{"formula": "CaMg2ZnN", "sg": "P4/mmm", "xc": "HSE12s", "remark": "doubtful: the cell and its end members may not have kept one structure", "alloy formation enthalpy from the Pm-3m parent compounds Ca3ZnN and Mg3ZnN [meV atom⁻¹]": 38.14}
{"formula": "CaP3", "case": "(110) surface slab, about 11 Å thick, with As for the outermost P", "xc": "DFT-r2SCAN", "vacuum work function [eV]": 4.17}
{"formula": "MoWRu5Cu", "sg": "Amm2, no. 38", "xc": "N12", "average DOS within approximately ±0.4 eV of the Fermi level [states/eV per atom]": 0.820}
{"formula": "Ba2SrCaS4", "sg": "Cmmm", "xc": "DFT-PBEsol", "heat of formation [eV/atom]": -2.10}
{"formula": "Y5NiAu4", "sg": "P4/mmm, no. 123", "xc": "DFT (LDA)", "average DOS within approximately ±0.2 eV of the Fermi level [states/eV per atom]": 0.656}
{"formula": "AgCu5P", "sg": "P4/mmm, no. 123", "xc": "vdW-DF2", "average DOS within approximately ±0.4 eV of the Fermi level [states/eV per atom]": 0.328}
{"formula": "beta-TaNO", "case": "(100) slab, 9.8 Å film", "xc": "DFT-r2SCAN", "E_vac − E_CBM [eV]": 5.09}
{"formula": "Mg2LaZn2Sn2", "sg": "R-3m, no. 166", "xc": "MACE-MPA-0 (machine-learned potential)", "incompressibility [GPa]": 51}
{"formula": "BaPdZn2", "sg": "R3m, no. 160", "case": "(11-20) slab, 4.4 Å film", "xc": "DFT-r2SCAN", "average DOS within approximately ±0.2 eV of the Fermi level [states/eV per atom]": 0.602}
{"formula": "CaScSn6", "sg": "P4/mmm", "case": "Hf substituting for Sc, 1 in 4", "xc": "DFT-PBEsol", "average DOS within approximately ±0.4 eV of the Fermi level [states/eV per atom]": 0.479}
{"formula": "chalcopyrite ZnSnN2", "case": "(110) slab, 5.0 Å film", "xc": "DFT-HSE06", "mean nearest-neighbour distance [Å]": 1.958, "film thickness measured between the outermost atomic centers [Å]": 3.511, "shortest interatomic distance d_min [Å]": 1.900}
{"formula": "Ca5MgTeS5", "sg": "Cm, no. 8", "xc": "DFT-r2SCAN", "heat of formation [eV/atom]": -2.17}
{"formula": "HfZr4C5", "sg": "I4/mmm, no. 139", "case": "neutral missing carbon atom (next to 4 Hf and 2 Zr), 50-atom cell, from the pure elements", "xc": "DFT-r2SCAN", "energy of formation [eV]": 1.37}
{"formula": "perovskite CaFeO3", "sg": "Pnma, no. 62", "case": "(100) slab, 10.5 Å film", "xc": "mBEEF", "remark": "doubtful: it includes the strain energy of another functional's geometry", "γ_surf [J/m2]": 0.79}
{"formula": "BaMnAl3", "sg": "Pm-3m, no. 221", "case": "lanthanum replacing barium, 1 in 8", "xc": "DFT-PBEsol", "remark": "doubtful", "average DOS within approximately ±0.4 eV of the Fermi level [states/eV per atom]": 0.422}
{"formula": "LaNi2Zn5", "sg": "Immm", "case": "(010) surface, 3.6 Å film", "xc": "DFT-PBEsol", "vacuum work function [eV]": 3.64}